Simulation summary

MgLaCuP<sub>2</sub> in No. 156 was studied in PBEsol+D3(BJ), where its c<sub>33</sub> equals 150.9 GPa, its c<sub>44</sub> equals 45.23 GPa, its ν (Hill average) equals 0.271, its v<sub>L</sub> (polycrystal) equals 5.633 km/s, its transverse acoustic velocity v<sub>T</sub> in polycrystalline form equals 3.158 km/s and its elastic-constant Debye temperature T<sub>D</sub> equals 389.1 K.
LiAgIn<sub>2</sub>Se<sub>4</sub> in No. 82 was studied in DFT-PBEsol, where its c<sub>33</sub> equals 53.40 GPa, its c<sub>44</sub> equals 19.70 GPa, its maximum zone-centre phonon frequency ω<sub>max</sub> of the modelled cell equals 333.6 cm^-1, its ν (Hill average) equals 0.351, its v<sub>L</sub> (polycrystal) equals 3.392 km/s and its transverse acoustic velocity v<sub>T</sub> in polycrystalline form equals 1.625 km/s.
Within DFT-PBEsol, Ga<sub>2</sub>GeTe in No. 122 is found to have a c<sub>33</sub> of 81.40 GPa, a c<sub>44</sub> of 38.10 GPa, a ν (Hill average) of 0.255, a v<sub>L</sub> (polycrystal) of 4.135 km/s, a transverse acoustic velocity v<sub>T</sub> in polycrystalline form of 2.372 km/s and an elastic-constant Debye temperature T<sub>D</sub> of 263.9 K.
Within rVV10, Pb2In2STe4 in R3m is found to have a c<sub>33</sub> of 46.00 GPa, a c<sub>44</sub> of 9.37 GPa and a ν (Hill average) of 0.355.
MoPtO<sub>4</sub> in No. 109 was studied in DFT-PBEsol, where its c<sub>33</sub> equals 508.4 GPa, its c<sub>44</sub> equals 66.06 GPa, its ν (Hill average) equals 0.376, its v<sub>L</sub> (polycrystal) equals 5.885 km/s, its transverse acoustic velocity v<sub>T</sub> in polycrystalline form equals 2.621 km/s and its elastic-constant Debye temperature T<sub>D</sub> equals 394.5 K.
TaV<sub>4</sub> in No. 87 was studied in DFT-PBEsol, where its c<sub>33</sub> equals 287.7 GPa, its c<sub>44</sub> equals 23.90 GPa, its maximum zone-centre phonon frequency ω<sub>max</sub> of the modelled cell equals 224.6 cm^-1, its ν (Hill average) equals 0.417, its v<sub>L</sub> (polycrystal) equals 5.147 km/s and its transverse acoustic velocity v<sub>T</sub> in polycrystalline form equals 1.939 km/s.
CdSn<sub>3</sub>Se<sub>4</sub> in No. 123 was studied in DFT-HSE06, where its c<sub>33</sub> equals 128.3 GPa, its c<sub>44</sub> equals 18.13 GPa, its ν (Hill average) equals 0.270, its v<sub>L</sub> (polycrystal) equals 3.855 km/s, its transverse acoustic velocity v<sub>T</sub> in polycrystalline form equals 2.163 km/s and its elastic-constant Debye temperature T<sub>D</sub> equals 241.1 K.
Rh<sub>8</sub>PdPt in No. 83 was studied in DFT-PBEsol, where its c<sub>33</sub> equals 436.5 GPa, its c<sub>44</sub> equals 184.0 GPa, its ν (Hill average) equals 0.273, its v<sub>L</sub> (polycrystal) equals 5.994 km/s, its transverse acoustic velocity v<sub>T</sub> in polycrystalline form equals 3.348 km/s and its elastic-constant Debye temperature T<sub>D</sub> equals 463.2 K.
PtAl<sub>4</sub> in No. 139 was studied in DFT-r2SCAN, where its c<sub>33</sub> equals 250.4 GPa, its c<sub>44</sub> equals 55.32 GPa, its ν (Hill average) equals 0.260, its v<sub>L</sub> (polycrystal) equals 5.708 km/s, its transverse acoustic velocity v<sub>T</sub> in polycrystalline form equals 3.250 km/s and its elastic-constant Debye temperature T<sub>D</sub> equals 432.5 K.
Within DFT-PBEsol, PbGe<sub>9</sub>Si<sub>2</sub> in No. 156 is found to have a c<sub>33</sub> of 134.9 GPa, a c<sub>44</sub> of 30.91 GPa, a ν (Hill average) of 0.265, a v<sub>L</sub> (polycrystal) of 4.591 km/s, a transverse acoustic velocity v<sub>T</sub> in polycrystalline form of 2.596 km/s and an elastic-constant Debye temperature T<sub>D</sub> of 300.1 K.
Within DFT-HSE06, Ti<sub>4</sub>AuSiN<sub>2</sub> in No. 187 is found to have a c<sub>33</sub> of 360.5 GPa, a c<sub>44</sub> of 108.9 GPa, a ν (Hill average) of 0.289, a v<sub>L</sub> (polycrystal) of 6.743 km/s, a transverse acoustic velocity v<sub>T</sub> in polycrystalline form of 3.675 km/s and an elastic-constant Debye temperature T<sub>D</sub> of 523.9 K.
Within DFT-r2SCAN, Hf<sub>2</sub>N<sub>2</sub>S in No. 164 is found to have a c<sub>33</sub> of 290.6 GPa, a c<sub>44</sub> of 102.4 GPa, a ν (Hill average) of 0.288, a v<sub>L</sub> (polycrystal) of 5.551 km/s, a transverse acoustic velocity v<sub>T</sub> in polycrystalline form of 3.030 km/s and an elastic-constant Debye temperature T<sub>D</sub> of 416.3 K.
Within DFT-PBEsol, NaLi<sub>2</sub>YAs<sub>2</sub> in No. 164 is found to have a c<sub>33</sub> of 57.49 GPa, a c<sub>44</sub> of 48.72 GPa, a ν (Hill average) of 0.143, a v<sub>L</sub> (polycrystal) of 5.008 km/s, a transverse acoustic velocity v<sub>T</sub> in polycrystalline form of 3.233 km/s and an elastic-constant Debye temperature T<sub>D</sub> of 398.8 K.
Within rVV10, Pt<sub>3</sub>TeSe<sub>5</sub> in No. 156 is found to have a c<sub>33</sub> of 45.38 GPa, a c<sub>44</sub> of 25.72 GPa and a ν (Hill average) of 0.270.
Within DFT-HSE06, MgZr<sub>6</sub>Al in No. 123 is found to have a c<sub>33</sub> of 143.4 GPa, a c<sub>44</sub> of 65.69 GPa, a ν (Hill average) of 0.259, a v<sub>L</sub> (polycrystal) of 5.313 km/s, a transverse acoustic velocity v<sub>T</sub> in polycrystalline form of 3.030 km/s and an elastic-constant Debye temperature T<sub>D</sub> of 360.0 K.
YCoNiB<sub>2</sub> in No. 119 was studied in DFT-HSE06, where its c<sub>33</sub> equals 180.4 GPa, its c<sub>44</sub> equals 122.8 GPa, its ν (Hill average) equals 0.189, its v<sub>L</sub> (polycrystal) equals 6.946 km/s, its transverse acoustic velocity v<sub>T</sub> in polycrystalline form equals 4.300 km/s and its elastic-constant Debye temperature T<sub>D</sub> equals 623.8 K.
Y<sub>6</sub>NbSe<sub>12</sub> in No. 148 was studied in DFT-PBEsol, where its c<sub>33</sub> equals 84.12 GPa, its c<sub>44</sub> equals 12.31 GPa, its ν (Hill average) equals 0.404, its v<sub>L</sub> (polycrystal) equals 3.699 km/s, its transverse acoustic velocity v<sub>T</sub> in polycrystalline form equals 1.485 km/s and its elastic-constant Debye temperature T<sub>D</sub> equals 169.7 K.
V<sub>2</sub>Os in No. 164 was studied in DFT-HSE06, where its c<sub>33</sub> equals 470.2 GPa, its c<sub>44</sub> equals 172.9 GPa, its ν (Hill average) equals 0.282, its v<sub>L</sub> (polycrystal) equals 6.376 km/s, its transverse acoustic velocity v<sub>T</sub> in polycrystalline form equals 3.512 km/s and its elastic-constant Debye temperature T<sub>D</sub> equals 493.5 K.
Within DFT-PBEsol, Al4SnAs2Se in I-42m is found to have a c<sub>33</sub> of 88.12 GPa, a c<sub>44</sub> of 39.38 GPa, a maximum zone-centre phonon frequency ω<sub>max</sub> of the modelled cell of 357.9 cm^-1, a ν (Hill average) of 0.280, a v<sub>L</sub> (polycrystal) of 5.143 km/s and a transverse acoustic velocity v<sub>T</sub> in polycrystalline form of 2.843 km/s.
Cs<sub>2</sub>ScLuS<sub>4</sub> in No. 164 was studied in DFT-PBEsol, where its c<sub>33</sub> equals 104.5 GPa, its c<sub>44</sub> equals 28.53 GPa, its ν (Hill average) equals 0.247, its v<sub>L</sub> (polycrystal) equals 4.232 km/s, its transverse acoustic velocity v<sub>T</sub> in polycrystalline form equals 2.453 km/s and its elastic-constant Debye temperature T<sub>D</sub> equals 274.5 K.
Within DFT (LDA), Rb2SrCdAs2 in P-4m2 is found to have a c<sub>33</sub> of 42.84 GPa, a c<sub>44</sub> of 6.23 GPa, a ν (Hill average) of 0.312, a v<sub>L</sub> (polycrystal) of 3.036 km/s, a transverse acoustic velocity v<sub>T</sub> in polycrystalline form of 1.587 km/s and an elastic-constant Debye temperature T<sub>D</sub> of 168.9 K.
HfTiIr<sub>4</sub>Zn<sub>2</sub> in No. 123 was studied in DFT-PBEsol, where its c<sub>33</sub> equals 329.0 GPa, its c<sub>44</sub> equals 138.8 GPa, its ν (Hill average) equals 0.314, its v<sub>L</sub> (polycrystal) equals 4.865 km/s, its transverse acoustic velocity v<sub>T</sub> in polycrystalline form equals 2.535 km/s and its elastic-constant Debye temperature T<sub>D</sub> equals 346.1 K.
Ti<sub>3</sub>Mo<sub>3</sub>Ge<sub>2</sub>Si in No. 189 was studied in DFT-PBEsol, where its c<sub>33</sub> equals 275.2 GPa, its c<sub>44</sub> equals 85.46 GPa, its ν (Hill average) equals 0.312, its v<sub>L</sub> (polycrystal) equals 6.334 km/s, its transverse acoustic velocity v<sub>T</sub> in polycrystalline form equals 3.314 km/s and its elastic-constant Debye temperature T<sub>D</sub> equals 446.4 K.
Within DFT-PBEsol, SrCaAg<sub>2</sub>Ga<sub>2</sub> in No. 164 is found to have a c<sub>33</sub> of 49.56 GPa, a c<sub>44</sub> of 21.38 GPa, a ν (Hill average) of 0.299, a v<sub>L</sub> (polycrystal) of 3.695 km/s, a transverse acoustic velocity v<sub>T</sub> in polycrystalline form of 1.977 km/s and an elastic-constant Debye temperature T<sub>D</sub> of 230.9 K.
Within DFT-HSE06, ZrNiAuAl in No. 164 is found to have a c<sub>33</sub> of 259.9 GPa, a c<sub>44</sub> of 68.42 GPa, a ν (Hill average) of 0.296, a v<sub>L</sub> (polycrystal) of 5.136 km/s, a transverse acoustic velocity v<sub>T</sub> in polycrystalline form of 2.764 km/s and an elastic-constant Debye temperature T<sub>D</sub> of 361.4 K.
BaAu<sub>3</sub> in No. 166 was studied in DFT-PBEsol, where its c<sub>33</sub> equals 79.39 GPa, its c<sub>44</sub> equals 16.49 GPa, its unscreened plasma energy averaged over polarisation directions equals 4.479 eV, its bare in-plane plasma frequency ω<sub>p</sub>,ab equals 5.325 eV, its unscreened plasma frequency along c equals 1.864 eV and its directionally averaged resistivity–mean free path product equals 20.85 10⁻¹⁶ Ω m².
Within HISS, Hf2Ti2Ru in R-3m is found to have a c<sub>33</sub> of 330.3 GPa, a c<sub>44</sub> of 98.66 GPa, a ν (Hill average) of 0.231, a v<sub>L</sub> (polycrystal) of 5.361 km/s, a transverse acoustic velocity v<sub>T</sub> in polycrystalline form of 3.169 km/s and an elastic-constant Debye temperature T<sub>D</sub> of 398.9 K.
ZrAuIn in No. 194 was studied in DFT-PBEsol, where its c<sub>33</sub> equals 206.0 GPa, its c<sub>44</sub> equals 27.17 GPa, its unscreened plasma energy averaged over polarisation directions equals 3.658 eV, its bare in-plane plasma frequency ω<sub>p</sub>,ab equals 3.722 eV, its unscreened plasma frequency along c equals 3.525 eV and its directionally averaged resistivity–mean free path product equals 21.40 10⁻¹⁶ Ω m².
Within DFT-PBEsol, Sr<sub>2</sub>CaBN<sub>3</sub> in No. 123 is found to have a c<sub>33</sub> of 105.9 GPa, a c<sub>44</sub> of 10.39 GPa and a ν (Hill average) of 0.345.
YAg in P63/mmc was studied in DFT-PBEsol, where its c<sub>33</sub> equals 76.18 GPa, its c<sub>44</sub> equals 32.53 GPa and its ν (Hill average) equals 0.437.
ZrHfN2 in P-6m2 was studied in DFT-PBEsol, where its c<sub>33</sub> equals 562.7 GPa, its c<sub>44</sub> equals 128.4 GPa, its ν (Hill average) equals 0.250, its v<sub>L</sub> (polycrystal) equals 6.806 km/s, its transverse acoustic velocity v<sub>T</sub> in polycrystalline form equals 3.930 km/s and its elastic-constant Debye temperature T<sub>D</sub> equals 574.4 K.
Within DFT-PBEsol, Sc<sub>3</sub>Sb<sub>2</sub> in No. 166 is found to have a c<sub>33</sub> of 115.9 GPa, a c<sub>44</sub> of 38.98 GPa, a ν (Hill average) of 0.277, a v<sub>L</sub> (polycrystal) of 4.462 km/s, a transverse acoustic velocity v<sub>T</sub> in polycrystalline form of 2.477 km/s and an elastic-constant Debye temperature T<sub>D</sub> of 281.5 K.